Simulation summary

PBEsol run on δ-Al3Ni2 finished: formation enthalpy = -0.63 eV/atom [observed: formation enthalpy = -282.4 kJ/mol (hexagonal, 298 K)]
r2SCAN run on Ta5Te4 (I4/m, tetragonal) (remark: doubtful: it relaxed to a cell whose proportions differ from the given one's by over 8%) finished: formation enthalpy = -0.21 eV/atom
r2SCAN-L run on InAl2Ga2BP6 (Cm, monoclinic) (remark: doubtful: it includes the strain energy of another functional's geometry) finished: formation enthalpy = -0.39 eV/atom
MACE-MPA-0 (machine-learned potential) run on BaSr3Cu2O6 (C2, monoclinic) finished: formation enthalpy = -2.16 eV/atom
r2SCAN run on Y4Ag2ZnAl (R-3m, rhombohedral) finished: formation enthalpy = -0.38 eV/atom
GAM run on CaRhSiN (P4/nmm, tetragonal) (remark: doubtful: it includes the strain energy of another functional's geometry) finished: formation enthalpy = -0.81 eV/atom
HSE06 run on Zn4SeSTe2 (I-4, tetragonal) finished: formation enthalpy = -0.73 eV/atom
MACE-MPA-0 (machine-learned potential) run on InGaAs2 (Pmc2_1, orthorhombic) finished: formation enthalpy = -0.29 eV/atom
r2SCAN+D3(BJ) run on VTe2 (R3m, rhombohedral), two-dimensional structure, 1 layer finished: formation enthalpy = -0.30 eV/atom
SCAN+rVV10 run on Bi2Se3O10 (C2/c) (remark: doubtful: it includes the strain energy of another functional's geometry) finished: formation enthalpy = -1.05 eV/atom
PET-OMat-S (machine-learned potential) run on BaSr2Mg2As4 (C2/m) finished: formation enthalpy = -0.95 eV/atom
SevenNet-0 (machine-learned potential) run on La2Zn2CdGa2 (C2/m, monoclinic) finished: formation enthalpy = -0.50 eV/atom